Calculated properties

At the r²SCAN level, LiAs [No. 14] shows a C11 of 57.5 GPa, a C12 of 24.1 GPa, a C13 of 22.5 GPa, a C22 of 79.7 GPa, a C23 of 15.1 GPa and a C33 of 55.5 GPa.
According to r2SCAN+rVV10, SbSBr [No. 62] has a C44 of 17.8 GPa, a C55 of 14.5 GPa and a C66 of 8.8 GPa.
At the r2SCAN+rVV10 level, C2H5CuO4P [No. 14] shows a C46 of 0.5 GPa.
According to r²SCAN, HfNiAs [No. 62] has a C11 of 277 GPa, a C12 of 141 GPa, a C13 of 113 GPa, a C22 of 276 GPa, a C23 of 150 GPa and a C33 of 258 GPa.
At the r²SCAN level, Zr2ON2 [No. 1] shows a C45 of 7.4 GPa, a C46 of -0.2 GPa and a C56 of 0.3 GPa.
At the r²SCAN level, Zr4RhCu [No. 65] shows a C11 of 187 GPa, a C12 of 105 GPa, a C13 of 106 GPa, a C22 of 167 GPa, a C23 of 102 GPa and a C33 of 188 GPa.
According to r²SCAN, Sr2PdSnO6 [No. 14] has a C11 of 247 GPa, a C12 of 123 GPa, a C13 of 123 GPa, a C22 of 242 GPa, a C23 of 91.8 GPa and a C33 of 271 GPa.
At the r2SCAN+rVV10 level, Ca3SnSe4 [No. 123] shows a C11 of 100 GPa, a C12 of 46.5 GPa, a C13 of 17.7 GPa, a C33 of 125 GPa, a C44 of 22.6 GPa and a C66 of 55.1 GPa.
At the r²SCAN level, Fe2NiRh9 [No. 123] shows a C11 of 350 GPa, a C12 of 199 GPa, a C13 of 193 GPa, a C33 of 352 GPa, a C44 of 162 GPa and a C66 of 165 GPa.
According to r2SCAN+rVV10, C8H12N2O8Zn [No. 14] has a C44 of 4.3 GPa, a C55 of 8.5 GPa, a C66 of 11.1 GPa, a C15 of -11.8 GPa, a C25 of -3.9 GPa and a C35 of -4.4 GPa.
According to r²SCAN, CrCoRuSi [No. 216] has a C11 of 306 GPa, a C12 of 222 GPa and a C44 of 148 GPa.
At the r²SCAN level, Hf2Ti4TaNb2 [No. 2] shows a C24 of -3.5 GPa, a C25 of -23.1 GPa, a C26 of 3.7 GPa, a C34 of 7.8 GPa, a C35 of 2.5 GPa and a C36 of -5.6 GPa.
At the r2SCAN+rVV10 level, K2PdAs2 [No. 63] shows a C11 of 42.9 GPa, a C12 of 17.4 GPa, a C13 of 7.6 GPa, a C22 of 35.5 GPa, a C23 of 24.1 GPa and a C33 of 56.8 GPa.
At the r²SCAN level, LaBiO2S [P21/m] shows a C44 of 40.4 GPa, a C55 of 26.4 GPa, a C66 of 16.6 GPa, a C15 of -1.5 GPa, a C25 of 2.5 GPa and a C35 of -10.9 GPa.
According to r2SCAN+rVV10, Rb3LaBi2S6 [No. 12] has a C44 of 27.5 GPa, a C55 of 27.4 GPa, a C66 of 27.9 GPa, a C15 of -12.4 GPa, a C25 of 12.2 GPa and a C35 of 0.0 GPa.
At the r2SCAN+rVV10 level, K2TiOSe2 [No. 12] (remark: elastically unstable) shows a C46 of -1.6 GPa.